Calculated properties

| formula | symmetry | system | method | static permittivity |
|---|---|---|---|---|
| rock-salt BaTe | Fm-3m, no. 225 | -2.4% [001] uniaxial strain | DFT (PBE) | 13.0 |